According to r²SCAN, the Mg-Pd-Sn compound MgPdSn (space group P-62m) has a magnetization M of 0.0 μ_B/atom.

At the PBEsol level, Mg2Ge (magnesium germanide) (space group P63/mmc) shows a magnetization M of 0.0 μ_B/atom.

According to r²SCAN, LaGaO3 (space group Imma) has a magnetization M of 0.0 μ_B/atom.

According to r2SCAN+rVV10, WS2 (tungsten sulfide) (space group Pnnm) has a magnetization M of 0.0 μ_B/atom.

At the r2SCAN+D4 level, SiAsCl (space group Pnnm) shows a magnetization M of 0.0 μ_B/atom.

According to r²SCAN, Ga4SiP2S (space group I-4) has a magnetization M of 0.0 μ_B/atom.

At the r²SCAN level, Cs2VSbO6 (space group P21/m) shows a magnetization M of 0.0 μ_B/atom.

At the r2SCAN+rVV10 level, TaNbO2Cl4 (space group C2) shows a magnetization M of 0.0 μ_B/atom.

At the r²SCAN level, LiLaGe2 (lithium lanthanum germanide) (space group Pnma) shows a magnetization M of 0.0 μ_B/atom.

At the r²SCAN level, the Ce-Rh-Ga compound Ce2Rh3Ga (space group R-3m) (remark: the magnetic order is undecided) shows a magnetization M of 0.2 μ_B/atom.

At the HSE06 level, half-Heusler ZnNaSb shows a magnetization M of 0.0 μ_B/atom.

At the r²SCAN level, RbAc2CuTeS3 (space group Cmcm) shows a magnetization M of 0.0 μ_B/atom.

At the r²SCAN level, HfMoSb4 (hafnium molybdenum antimonide) (space group Cm) shows a magnetization M of 0.0 μ_B/atom.

According to r²SCAN, NH4OF5 (space group C2) has a magnetization M of 0.0 μ_B/atom.

At the r²SCAN level, LiPdPtZn (space group F-43m) shows a magnetization M of 0.0 μ_B/atom.

According to r²SCAN, BaNiN (space group P42/mmc) has a magnetization M of 0.0 μ_B/atom.

According to r²SCAN, Ga3LiSb2Se2 (space group P-4m2) has a magnetization M of 0.0 μ_B/atom.

At the r²SCAN level, LuAc2GaO6 (lutetium actinium gallium oxide) (space group Fm-3m) shows a magnetization M of 0.0 μ_B/atom.

According to r²SCAN, NaLi5Sb2 (sodium lithium antimonide) (space group P4/mmm) has a magnetization M of 0.0 μ_B/atom.

At the r²SCAN level, BaCrS2 (barium chromium sulfide) (space group P4/nmm) (remark: the magnetic order is undecided) shows a magnetization M of 0.0 μ_B/atom.

At the r²SCAN level, MgNb2O4 (magnesium niobium oxide) (space group Imm2) shows a magnetization M of 0.0 μ_B/atom.

At the r2SCAN+rVV10 level, Li5BiSe4 (lithium bismuth selenide) (space group Immm) shows a magnetization M of 0.0 μ_B/atom.

According to r²SCAN, the Sc-Ni-Al compound ScNiAl2 (space group Cmcm) has a magnetization M of 0.0 μ_B/atom.

According to r2SCAN+rVV10, Mg3Ga2As4 (magnesium gallium arsenide) (space group C2) has a magnetization M of 0.0 μ_B/atom.

According to r²SCAN, Ba2PdH6 (barium palladium hydride) (space group I4/mmm) has a magnetization M of 0.0 μ_B/atom.

According to PBEsol, the K-Pb compound KPb2 (space group Imma) has a magnetization M of 0.0 μ_B/atom.

According to r²SCAN, the Ca-Pd-Al compound Ca2Pd2Al (space group C2/c) has a magnetization M of 0.0 μ_B/atom.

At the r²SCAN level, L12 GaPt3 (space group Pm-3m) shows a magnetization M of 0.0 μ_B/atom.

At the r2SCANh level, Bi2Ba8P3I (space group C2) shows a magnetization M of 0.0 μ_B/atom.

At the PBEsol level, Li2PdGe (lithium palladium germanide) (space group F-43m) shows a magnetization M of 0.0 μ_B/atom.

According to r²SCAN, the Zr-Ga compound Zr5Ga3 (space group P63/mcm) has a magnetization M of 0.1 μ_B/atom.

At the PBEsol level, PdGe2 (palladium germanide) (space group Pnnm) shows a magnetization M of 0.0 μ_B/atom.